First-principles data

Formula & Space group & System & Functional & Remark & Total (electronic + ionic) dielectric constant & experiment \\
\hline
Ga2O3 & Ia-3 & at 4.5 GPa & r2SCAN & - & 11.7 & Ga2O3 (β, C2/m) at ambient pressure: static permittivity 10.2 (297 K, at 5 to 500 kHz) \\
rhombohedral double perovskite Ba₂BiO₆Sb & - & +2% biaxial strain in (0001), no Poisson relaxation & r2SCAN & - & 41.2 & - \\
BiO₁₂Sb₅W & P1, no. 1 & - & PBEsol & - & 28.1 & - \\
AsCdGe₂MgP₃ & P1, no. 1 & ε_[010] = +1.5%, uniaxial & PBEsol & doubtful & 14.2 & - \\
Ga₂LiRbS₄ & I-4, no. 82 & - & PBEsol & - & 11.3 & - \\
GeO₈SiSn₂ & Cmmm, no. 65 & - & PBEsol & - & 13.3 & - \\
F₆HgMgNa₂ & R3, no. 146 & - & PBEsol & - & 6.9 & - \\
ClF₆Rb & R-3m, no. 166 & - & r2SCAN & doubtful: two programs disagree under PBEsol & 9.0 & - \\
strontium fluoride & P-62m, no. 189 & - & r2SCAN & - & 10.0 & SrF2 (fluorite, Fm-3m): static permittivity 6.5 (298 K) \\
delafossite CuLaO₂ & - & - & PBEsol & - & 12.5 & - \\
BiO₅PbV & P-1, no. 2 & ε_[001] = -1.5%, uniaxial & PBEsol & - & 23.0 & - \\
Ga₂N₅Sc₃ & C2/m, no. 12 & - & PBEsol & - & 74.6 & - \\
Ba₂HfO₆Pt & Fm-3m, no. 225 & - & PBEsol & - & 19.7 & - \\
MgIn2Se2S2 & P1 & - & PBEsol & - & 9.4 & - \\
Mg₂Se₄TeZn₃ & Imm2, no. 44 & P = 4 GPa & PBEsol & - & 8.8 & - \\
Ba₃HfO₉Zr₂ & P-3m1, no. 164 & - & r2SCAN & - & 47.1 & - \\
GaAl4N5 & I-4 & - & r2SCAN & - & 8.3 & - \\
Al₃LuO₆ & R3, no. 146 & - & r2SCAN & - & 12.4 & - \\
KH2N & P21/m & - & r2SCAN & - & 11.4 & - \\
AgAsKRb & P2₁/m, no. 11 & - & r2SCAN+D3(BJ)-ATM & - & 10.1 & - \\
InS₆Y₃ & R3, no. 146 & - & PBEsol & - & 17.9 & - \\
InRb₂S₄Sc & P2/m, no. 10 & fixed Rb₂YScS₄ cell & PBEsol & - & 15.9 & - \\
strontium orthogermanate & Ama2, no. 40 & -3% biaxial strain in (010), no Poisson relaxation & r2SCAN & - & 10.0 & - \\
BaO₆Se₂Sr & R-3, no. 148 & - & PBEsol & - & 11.4 & - \\